Calculated properties

Compound	Case	Functional	Remark	Result
N-terminated rock-salt TaN(111) / MnP-type NiSi(010) junction	stacking from bottom to top, 10:3 coincidence cell, strain ≤ 1.7%, close-packed rows rotated by 7° from one crystal to the next	LAK + Landauer transport	the same calculation in r2SCAN missed its lab check on sharp joins of pure metals; an idealized interface; may not be converged	specific resistance 3.52 fΩ m²; average electron reflection probability R from the lower TaN side 87.4 %; mean backscattering probability for electrons from the upper NiSi 61.1 %; specific Landauer conductance (per unit area) 0.2110 ×10¹⁵ S/m²
hcp-Ti(0001)/fcc-Al(111) heterointerface	layers bottom-up, max. strain 2%, close-packed directions parallel	LAK + Landauer transport	the same calculation in r2SCAN missed its lab check; an idealized interface	specific resistance 3.38 fΩ m²; electron reflection coefficient R (mean), bottom Ti side incidence 66.2 %; average probability that an electron coming from the upper Al is reflected 83.2 %; specific Landauer conductance (per unit area) 0.2211 ×10¹⁵ S/m²
the Σ7 (41-50) twin boundary in WC-type WC	-	PBEsol + Landauer transport	the same calculation in r2SCAN missed its lab check on pure metals' clean boundaries	specific resistance 6.46 fΩ m²; mean electron reflection probability 66.0 %; specific Landauer conductance (per unit area) 0.1022 ×10¹⁵ S/m²
[001] symmetric tilt Σ13(510) boundary of fcc Cu	-	PBEsol + Landauer transport	the same calculation in r2SCAN missed its lab check	specific resistance 0.111 fΩ m²; mean electron reflection probability 11.2 %; specific Landauer conductance (per unit area) 1.006 ×10¹⁵ S/m²
(20-23)[1-210] symmetric tilt grain boundary in AlB2-type TiB2	-	r²SCAN + Landauer transport	this method missed its lab check on pure metals' clean boundaries	specific resistance 4.97 fΩ m²; mean electron reflection probability 61.5 %; specific Landauer conductance (per unit area) 0.1236 ×10¹⁵ S/m²
Σ17 (530)[001] symmetric tilt grain boundary in CsCl-type NiAl	-	PBEsol + Landauer transport	the same calculation in r2SCAN missed its lab check on pure metals' clean boundaries	specific resistance 0.748 fΩ m²; mean electron reflection probability 43.5 %; specific Landauer conductance (per unit area) 0.5809 ×10¹⁵ S/m²
Σ33 (441)[1-10] symmetric tilt grain boundary in bcc Mo	-	LAK + Landauer transport	the same calculation in r2SCAN missed its lab check	specific resistance 0.877 fΩ m²; mean electron reflection probability 49.8 %; specific Landauer conductance (per unit area) 0.5673 ×10¹⁵ S/m²
Σ59 (7-13)[11-2] symmetric tilt grain boundary in rock-salt TiN	-	LAK + Landauer transport	the same calculation in r2SCAN missed its lab check on pure metals' clean boundaries	specific resistance 1.38 fΩ m²; mean electron reflection probability 62.8 %; specific Landauer conductance (per unit area) 0.4553 ×10¹⁵ S/m²